DFT results

At the r²SCAN level, F on C's site next to interstitial O in 4H-SiC (P63mc) (4H polytype, charge +1, Cs symmetry, atom: the defect's F, with 2 Si and 1 O as neighbours) shows an Einstein wavenumber ν̃_E in the stiffest direction with the remaining atoms held fixed of 525 cm^-1, a single-atom vibrational frequency along the axis of intermediate stiffness with all other atoms frozen of 473 cm^-1 and a lowest vibrational wavenumber from the single-atom partial Hessian (all other atoms frozen) of 275 cm^-1.

According to PBEsol at r2SCAN's lattice, an interstitial O atom adjacent to a substitutional O impurity at the N site in beta-N<sub>4</sub>Si<sub>3</sub> (charge 0, Cs symmetry, atom: the defect's O with the longer distance to its nearest Si, with 2 Si as neighbours) has an Einstein wavenumber ν̃_E in the stiffest direction with the remaining atoms held fixed of 848 cm^-1.

According to PBEsol at r2SCAN's lattice, interstitial O in monoclinic HfO<sub>2</sub> (charge +2, C1 symmetry, atom: the defect's O, with 2 O and 2 Hf as neighbours) has an Einstein wavenumber ν̃_E in the stiffest direction with the remaining atoms held fixed of 593 cm^-1.

At the r²SCAN level, an interstitial H atom adjacent to a Si vacancy in diamond cubic Si (charge +1, C3v symmetry, atom: the defect's H, with 1 Si as neighbours) shows an Einstein wavenumber ν̃_E in the stiffest direction with the remaining atoms held fixed of 2161 cm^-1, a single-atom vibrational frequency along the axis of intermediate stiffness with all other atoms frozen of 579 cm^-1 and a lowest vibrational wavenumber from the single-atom partial Hessian (all other atoms frozen) of 578 cm^-1.

At the RPBE at r2SCAN's lattice level, C on O's site in alpha-quartz SiO2 (P3221) (charge -1, C1 symmetry, atom: the defect's C, with 2 Si as neighbours) shows an Einstein wavenumber ν̃_E in the stiffest direction with the remaining atoms held fixed of 995 cm^-1.

According to r²SCAN, an interstitial H atom adjacent to a substitutional Si impurity at the Al site in sapphire (Al<sub>2</sub>O<sub>3</sub>) (charge -1, C3 symmetry, atom: the defect's H, with 1 Si and 1 Al as neighbours) has an Einstein wavenumber ν̃_E in the stiffest direction with the remaining atoms held fixed of 2802 cm^-1, a single-atom vibrational frequency along the axis of intermediate stiffness with all other atoms frozen of 1284 cm^-1 and a lowest vibrational wavenumber from the single-atom partial Hessian (all other atoms frozen) of 1279 cm^-1.